Computed values

compound, case, theory, remark, imaginary wavenumber along the path with the sheet held still [cm-1]
"H2S + holey h-BN system (one molecule on a free-standing single layer, six atoms of one ring removed, 6 rim atoms bearing one H apiece)", at the top of the permeation barrier, r2SCAN+rVV10, within the noise, 33